Calculated properties

[vdW-DF-cx] CaC2-type potassium superoxide: spin moment at the O site = 0.33 Bohr magnetons